{"formula": "Tl4ScIn3Se8", "sg": "R-3m", "xc": "r²SCAN+rVV10", "density [g/cm³]": 7.20, "cohesive energy [eV/atom]": 3.53, "states at Fermi level [per eV per atom]": 0.013}
{"formula": "PrCuGeH", "sg": "P-3m1", "xc": "r2SCAN", "density [g/cm³]": 7.08, "energy above competing phases [meV/atom]": 22, "states at Fermi level [per eV per atom]": 0.39}
{"formula": "Pb8Tb18MnI18", "sg": "Cm", "xc": "r²SCAN+rVV10", "density [g/cm³]": 7.22, "energy above competing phases [meV/atom]": 41, "states at Fermi level [per eV per atom]": 0.00}
{"formula": "BaPd", "sg": "P6_3/mmc", "xc": "PBEsol", "density [g/cm³]": 6.83, "states at Fermi level [per eV per atom]": 0.22}
{"formula": "Sr5PbB2N4", "sg": "I4/mmm", "xc": "r²SCAN+rVV10", "density [g/cm³]": 5.17, "cohesive energy [eV/atom]": 4.84}
{"formula": "monoclinic Cu2SiS3", "experiment": "density 3.63 g/cm³ (low-temperature)", "xc": "r²SCAN+rVV10", "density [g/cm³]": 4.04, "energy above competing phases [meV/atom]": 3, "cohesive energy [eV/atom]": 4.27}
{"formula": "YPtSb", "sg": "F-43m", "xc": "r²SCAN+rVV10", "density [g/cm³]": 9.55, "cohesive energy [eV/atom]": 5.76}
{"formula": "InPO4", "sg": "P3_121", "experiment": "InPO4 (orthorhombic, Cmcm): density 4.9 g/cm³ (298 K)", "xc": "r2SCAN", "density [g/cm³]": 4.19, "energy above competing phases [meV/atom]": 95, "cohesive energy [eV/atom]": 5.02}
{"formula": "NaSr3GeSe3", "sg": "I-43m", "xc": "r2SCAN", "density [g/cm³]": 4.14, "cohesive energy [eV/atom]": 4.00}
{"formula": "Ir5Sn7", "sg": "I4mm", "xc": "r2SCAN", "density [g/cm³]": 12.44, "energy above competing phases [meV/atom]": 3, "cohesive energy [eV/atom]": 5.14, "states at Fermi level [per eV per atom]": 0.35}
{"formula": "zavaritskite (BiOF)", "experiment": "density 9.21 g/cm³ (zavaritskite, calculated from X-ray cell)", "xc": "r²SCAN+D4", "density [g/cm³]": 9.40, "energy above competing phases [meV/atom]": -28}
{"formula": "Ag11V12IF72", "sg": "P2/m", "xc": "r2SCAN", "density [g/cm³]": 3.86, "energy above competing phases [meV/atom]": 21, "cohesive energy [eV/atom]": 4.11}